First-principles data

CsHTe in Amm2 was studied in r2SCAN+rVV10, where its mean electron effective mass equals 0.27 electron masses.

orthorhombic Ti₂Mn₂CaSr₃O₁₂ in Cmm2 was studied in r2SCAN+U, where its mean electron effective mass equals 0.54 electron masses.

Within r2SCAN+rVV10, monoclinic C₆H₇NO₃ in P2₁/m is found to have a mean electron effective mass of 3.10 electron masses.

Within r2SCAN, Zn2GaTaN4 in Pmn21 is found to have a mean electron effective mass of 0.61 electron masses.

orthorhombic OsSc₂BiO₈ in Cmmm was studied in r2SCAN, where its mean electron effective mass equals 0.32 electron masses.

monoclinic Ag₃In₂P₃O₁₂ in C2/c was studied in r2SCAN, where its mean electron effective mass equals 0.41 electron masses.

Within r2SCAN, SrZn(AsO4)(OH) in P212121 is found to have a mean electron effective mass of 0.41 electron masses.

When SrO (Fm-3m) is measured, the electron mass is 0.77 m_e (polaron, Hall mobility). Within r2SCAN, CsCl-type SrO is found to have a mean electron effective mass of 0.60 electron masses.

triclinic C₁₈H₁₇BrOTi in P-1 was studied in r2SCAN+rVV10, where its mean electron effective mass equals 14.00 electron masses.

tetragonal SnCdTl₂S₄ in I-42m was studied in r2SCAN+rVV10, where its mean electron effective mass equals 0.47 electron masses.

K3PmY2Te6 in C2/m was studied in r2SCAN+rVV10, where its mean electron effective mass equals 0.50 electron masses.

Within r2SCAN+rVV10, C14H22 in P21/c is found to have a mean electron effective mass of 6.80 electron masses.

SrV2F6 in P-31m was studied in r2SCAN+U, where its mean electron effective mass equals 0.57 electron masses.

Within r2SCAN+rVV10, rhombohedral AgRb₃Se₂ in R-3c is found to have a mean electron effective mass of 0.37 electron masses.

rhombohedral Ru₃PbNa₂O₈ in R3m was studied in r2SCAN, where its mean electron effective mass equals 31.00 electron masses.

Within r2SCAN+rVV10, C16H12F2N2O in P-1 is found to have a mean electron effective mass of 9.00 electron masses.